* Si₃N₄(0001) (β phase, NH₂: 6.0 nm⁻², NH: 6.0 nm⁻²), N atom (in C2H7AlN; bonded to 2 H and Al; accepting 3 H bonds from N) of the adsorbed product of the step N-AlEt2* + NH3 → N-AlEt(NH2)* + C2H6 (earlier: AlEt3 monomer binds at N-H and loses Et as C2H6), coverage = 0.67/nm2: PBEsol ΔSCF on r2SCAN+rVV10 geometries (remark: its lab check passed, but had no case like this; the product may have lower forms) N 1s XPS binding energy referred to the vacuum level of the surface before adsorption and calibrated to a single measured peak 401.80 eV, N 1s core-level shift with respect to the substrate line 1.25 eV
* hydroxylated α-cristobalite SiO₂(101) (single silanols, 4.9 OH/nm²), N atom (in a molecule with no bond to the surface; bonded to 2 C and Sn; accepting an H bond from O; one of 3 alike) of intact adsorbed Sn(NMe2)4, coverage = 0.61/nm2: r2SCAN ΔSCF on r2SCAN+rVV10 geometries (remark: its lab check passed, but had no case like this) N 1s XPS binding energy referred to the vacuum level of the surface before adsorption and calibrated to a single measured peak 404.56 eV